Formula & Functional & Remark & Log10 of the desorption rate constant in s⁻¹ (200 °C) & Log10 of the desorption rate constant in s⁻¹ (300 °C) & Log10 of the desorption rate constant in s⁻¹ (400 °C) \\
\hline
CH3NH2 adsorbed on Al/Cu-terminated η2-CuAl(001) (axes b < c < a) & detailed balance with unit sticking on RPBE//rev-vdW-DF2 & the same calculation in rev-vdW-DF2 missed its lab check on binding energies & 9.0 & 10.3 & 11.1 \\